First-principles data

Formula & Space group & Case & Theory & Result \\
\hline
TiAgGa$_2$ & P-6m2 & - & PET-OMat-S (machine-learned potential) & energy of formation -0.20 eV/atom \\
cubic scandium(III) nitride & - & +2.25% (001) biaxial strain, out-of-plane dimension fixed & r²SCAN & lowest optical phonon at the zone centre (negative if imaginary) 231.1 cm⁻¹ \\